Computed values

We ran r²SCAN on the (10-10) surface of Sr5Ta4O15 in P-3c1 (ending in O over Sr2TaO2) and found that its shift of the outer O atoms toward the vacuum, relative to the slab midplane is 0.45 Å.